Simulation summary

LuTh2GeSi4 (space group Amm2) | HSE06 | volumetric mass density 8.14 g cm⁻³ | energy above the convex hull of competing phases 52 meV atom⁻¹
Ni₄O₁₆VW₃ (space group P1, No. 1) | r2SCAN | volumetric mass density 7.38 g cm⁻³ | cohesive energy of the solid 5.80 eV per atom | DOS(E_F) 0.178 per eV per atom
Pt₄Re₃ (space group P6₃/m, No. 176) | r2SCAN | volumetric mass density 21.34 g cm⁻³ | energy above the convex hull of competing phases 64 meV atom⁻¹ | cohesive energy of the solid 6.60 eV per atom | DOS(E_F) 0.72 per eV per atom
Be₃Cu₂Rh (space group P4/mmm, No. 123) | r2SCAN | volumetric mass density 7.12 g cm⁻³ | energy above the convex hull of competing phases 39 meV atom⁻¹ | cohesive energy of the solid 4.41 eV per atom | DOS(E_F) 0.27 per eV per atom
Cs₂HfSb₂ (space group Ibam, No. 72) | r²SCAN+rVV10 | volumetric mass density 4.98 g cm⁻³ | energy above the convex hull of competing phases 2 meV atom⁻¹ | cohesive energy of the solid 3.40 eV per atom
LaPb₇ (space group Fm3̄m, No. 225) | r2SCAN | volumetric mass density 10.71 g cm⁻³ | energy above the convex hull of competing phases 32 meV atom⁻¹ | cohesive energy of the solid 3.20 eV per atom | DOS(E_F) 0.55 per eV per atom
BaGeOsSc₂ (space group P4/nmm, No. 129) | r2SCAN | volumetric mass density 6.71 g cm⁻³ | cohesive energy of the solid 5.10 eV per atom | DOS(E_F) 0.057 per eV per atom
CaSe₂Sn (space group I4₁/amd, No. 141) | r²SCAN+rVV10 | volumetric mass density 4.97 g cm⁻³ | energy above the convex hull of competing phases 30 meV atom⁻¹ | cohesive energy of the solid 4.15 eV per atom
CdHg₂ (space group R3m, No. 160) | vdW-DF-cx | volumetric mass density 12.43 g cm⁻³ | DOS(E_F) 0.303 per eV per atom
HgAl2SnSe2S4 (space group P-4) | r²SCAN+rVV10 | volumetric mass density 4.47 g cm⁻³ | cohesive energy of the solid 3.68 eV per atom
LiTi3CN3 (space group Pm-3m) | r2SCAN | volumetric mass density 4.57 g cm⁻³ | energy above the convex hull of competing phases 137 meV atom⁻¹ | cohesive energy of the solid 6.08 eV per atom | DOS(E_F) 0.16 per eV per atom
Ba₂O₃Pt (space group Immm, No. 71) | r²SCAN+rVV10 | volumetric mass density 8.25 g cm⁻³ | energy above the convex hull of competing phases -6 meV atom⁻¹ | cohesive energy of the solid 5.43 eV per atom
N₂OZr₂ (space group Ibca, No. 73) | r2SCAN | volumetric mass density 5.77 g cm⁻³ | cohesive energy of the solid 7.15 eV per atom
C₆MgTa₂Ti₃ (space group C2/m, No. 12) | r2SCAN | volumetric mass density 7.81 g cm⁻³ | energy above the convex hull of competing phases 123 meV atom⁻¹ | cohesive energy of the solid 7.10 eV per atom | DOS(E_F) 0.14 per eV per atom
YFe3 (space group R-3m) | r2SCAN | volumetric mass density 6.76 g cm⁻³ | energy above the convex hull of competing phases 29 meV atom⁻¹ | cohesive energy of the solid 4.52 eV per atom | DOS(E_F) 0.59 per eV per atom
Ga₂Ge₂OSr₂ (space group P6₃/mmc, No. 194) | r²SCAN+rVV10 | volumetric mass density 5.28 g cm⁻³ | energy above the convex hull of competing phases 38 meV atom⁻¹ | cohesive energy of the solid 4.14 eV per atom
KN₄O₂Zr₅ (space group R3̄m, No. 166) | r2SCAN | volumetric mass density 6.32 g cm⁻³ | energy above the convex hull of competing phases 41 meV atom⁻¹ | cohesive energy of the solid 6.71 eV per atom | DOS(E_F) 0.29 per eV per atom
Al₃FeO₂₄Pb₄Sr₄V₄ (space group P4̄3m, No. 215) | r2SCAN | volumetric mass density 7.03 g cm⁻³ | energy above the convex hull of competing phases 120 meV atom⁻¹ | cohesive energy of the solid 5.56 eV per atom
B₂O₉W₂ (space group R3̄c, No. 167) | r2SCAN | volumetric mass density 5.67 g cm⁻³ | energy above the convex hull of competing phases 79 meV atom⁻¹ | cohesive energy of the solid 6.47 eV per atom
As₆Sn₅ (space group P3m1, No. 156), spin polarization neglected | r2SCAN | volumetric mass density 5.90 g cm⁻³ | cohesive energy of the solid 3.04 eV per atom | DOS(E_F) 0.15 per eV per atom
SrLu3Zr8N12 (space group P2/m) | r2SCAN | volumetric mass density 8.23 g cm⁻³ | energy above the convex hull of competing phases 27 meV atom⁻¹ | cohesive energy of the solid 6.81 eV per atom | DOS(E_F) 0.23 per eV per atom
Li₃Ni₂ (space group R3̄m, No. 166) | r2SCAN | volumetric mass density 3.71 g cm⁻³ | cohesive energy of the solid 2.72 eV per atom | DOS(E_F) 0.299 per eV per atom
BeK₂S₄Si (space group P2/c, No. 13) | r2SCAN | volumetric mass density 2.07 g cm⁻³ | energy above the convex hull of competing phases 11 meV atom⁻¹ | cohesive energy of the solid 4.02 eV per atom
AsNi₄Te₇ (space group P3m1, No. 156) | r2SCAN | volumetric mass density 7.25 g cm⁻³ | energy above the convex hull of competing phases 26 meV atom⁻¹ | cohesive energy of the solid 3.31 eV per atom | DOS(E_F) 0.48 per eV per atom